Relaxed structures from a DFT study of the reaction PH3(g) → PH2* + H* (dissociative adsorption) at the two atoms of one dimer (bare Si and bare Si) on clean Si(001)-2×1, with one Sn atom just under the site

They can include metastable forms and reference structures, such as a clean host or a free molecule. Learned potentials proposed many of the starting structures, and made any amorphous part.

A slab (H35PSi111Sn), relaxed in r2SCAN+rVV10 with the first 64 atoms held:
148
Lattice="15.3748 0 0 0 15.3748 0 0 0 25" pbc="T T F"
H 1.922 0.789 6
H 5.766 0.789 6
H 9.609 0.789 6
H 13.453 0.789 6
H 1.922 3.055 6
H 5.766 3.055 6
H 9.609 3.055 6
H 13.453 3.055 6
H 1.922 4.633 6
H 5.766 4.633 6
H 9.609 4.633 6
H 13.453 4.633 6
H 1.922 6.899 6
H 5.766 6.899 6
H 9.609 6.899 6
H 13.453 6.899 6
H 1.922 8.476 6
H 5.766 8.476 6
H 9.609 8.476 6
H 13.453 8.476 6
H 1.922 10.742 6
H 5.766 10.742 6
H 9.609 10.742 6
H 13.453 10.742 6
H 1.922 12.32 6
H 5.766 12.32 6
H 9.609 12.32 6
H 13.453 12.32 6
H 1.922 14.586 6
H 5.766 14.586 6
H 9.609 14.586 6
H 13.453 14.586 6
Si 1.922 1.922 6.968
Si 5.766 1.922 6.968
Si 9.609 1.922 6.968
Si 13.453 1.922 6.968
Si 1.922 5.766 6.968
Si 5.766 5.766 6.968
Si 9.609 5.766 6.968
Si 13.453 5.766 6.968
Si 1.922 9.609 6.968
Si 5.766 9.609 6.968
Si 9.609 9.609 6.968
Si 13.453 9.609 6.968
Si 1.922 13.453 6.968
Si 5.766 13.453 6.968
Si 9.609 13.453 6.968
Si 13.453 13.453 6.968
Si 0 1.922 8.327
Si 3.844 1.922 8.327
Si 7.687 1.922 8.327
Si 11.531 1.922 8.327
Si 0 5.766 8.327
Si 3.844 5.766 8.327
Si 7.687 5.766 8.327
Si 11.531 5.766 8.327
Si 0 9.609 8.327
Si 3.844 9.609 8.327
Si 7.687 9.609 8.327
Si 11.531 9.609 8.327
Si 0 13.453 8.327
Si 3.844 13.453 8.327
Si 7.687 13.453 8.327
Si 11.531 13.453 8.327
Si 3.895 0.002 9.679
Si 7.647 0.001 9.681
Si 15.35 -0.001 9.693
Si 3.876 3.836 9.686
Si 7.656 3.842 9.697
Si 11.57 3.844 9.682
Si 15.328 3.843 9.676
Si 3.863 7.693 9.67
Si 7.644 7.683 9.679
Si 11.563 7.687 9.689
Si 15.317 7.689 9.683
Si 3.893 11.534 9.693
Si 7.66 11.534 9.692
Si 11.578 11.53 9.678
Si 15.344 11.531 9.675
Si 11.571 15.372 9.688
Si 1.907 3.832 10.94
Si 1.907 7.69 10.934
Si 9.596 7.663 10.946
Si 1.925 11.537 10.943
Si 9.627 11.518 10.949
Si 9.603 15.363 10.941
Si 1.95 0 10.95
Si 9.622 3.834 10.96
Si 5.769 0.01 11.143
Si 5.758 3.827 11.145
Si 13.452 3.854 11.135
Si 5.74 7.705 11.106
Si 13.464 11.529 11.123
Si 13.46 15.37 11.143
Si 13.441 7.686 11.157
Si 5.78 11.539 11.159
Si 1.81 5.763 12.244
Si 1.924 1.919 12.284
Si 9.625 1.903 12.273
Si 9.645 5.746 12.278
Si 1.867 9.611 12.261
Si 9.621 9.59 12.255
Si 9.616 13.444 12.276
Si 1.928 13.454 12.28
Si 13.461 1.925 12.53
Si 5.659 5.783 12.482
Si 5.814 9.599 12.549
Si 13.472 9.625 12.545
Si 13.457 13.442 12.539
Si 5.781 1.921 12.582
Si 13.448 5.762 12.57
Si 5.772 13.471 12.564
Si 3.669 5.761 13.736
Si 11.425 9.71 13.745
Si 3.741 1.806 13.832
Si 7.833 1.8 13.819
Si 0.092 2.029 13.804
Si 11.456 2.019 13.798
Si 11.414 5.679 13.795
Si 0.089 5.751 13.823
Si 7.849 9.545 13.823
Si 0.115 9.632 13.816
Si 3.757 9.614 13.766
Si 0.1 13.348 13.8
Si 11.441 13.342 13.805
Si 3.742 13.578 13.825
Si 7.799 13.603 13.82
Sn 7.705 5.986 14.043
Si 0.971 0.004 14.54
Si 2.742 3.786 14.54
Si 2.659 7.702 14.53
Si 2.777 11.583 14.536
Si 8.702 11.59 14.494
Si 10.565 15.371 14.543
Si 8.758 3.762 14.659
Si 10.732 7.72 14.806
Si 0.538 3.871 15.237
Si 0.463 7.693 15.173
Si 0.572 11.508 15.23
Si 10.916 11.515 15.231
Si 3.194 0.001 15.28
Si 8.344 0.005 15.29
Si 11.002 3.829 15.263
Si 8.427 7.976 15.558
H 13.349 7.694 16.583
P 11.943 7.774 16.75
H 11.785 8.941 17.521
H 11.685 6.754 17.685
